Task: estimate the rev-vdW-DF2 result for Ba₂CuAl in R3m.
Answer: density of states within about 0.2 eV of the Fermi level 0.892 states/eV per atom and mean Fermi velocity 2.820 10⁵ m/s

Task: estimate the SCAN+rVV10 result for 2H-NbSe₂.
Answer: density of states within about 0.2 eV of the Fermi level 0.914 states/eV per atom

Task: estimate the HSE06 result for HfAuAl in P6̄m2.
Answer: density of states within about 0.2 eV of the Fermi level 0.348 states/eV per atom, mean Fermi velocity 7.001 10⁵ m/s and energy relative to the F-43m structure -9.34 meV/atom

Task: estimate the vdW-DF3-opt2 result for ordered MoSi₀.₅Ge₁.₅ in C2.
Answer: density of states within about 0.2 eV of the Fermi level 0.247 states/eV per atom

Q: What does OFR2 give for NiCu3Ga2 in P-3m1?
A: The density of states within about 0.2 eV of the Fermi level is 0.515 states/eV per atom.

Q: What does PBEsol give for WRh2Ni in I4/mmm?
A: The density of states within about 0.2 eV of the Fermi level is 0.930 states/eV per atom, the mean Fermi velocity is 3.168 10⁵ m/s, the shear modulus (Hill average) is 137.6 GPa, the Young's modulus (Hill average) is 358.3 GPa, the elastic constant C11 is 412.7 GPa and the elastic constant C12 is 238.8 GPa.

Task: estimate the LDA result for YAu4Ag2 in I4/mmm.
Answer: density of states within about 0.2 eV of the Fermi level 0.560 states/eV per atom

Task: estimate the AM05 result for CaPt2B2C in I4/mmm.
Answer: density of states within about 0.2 eV of the Fermi level 0.148 states/eV per atom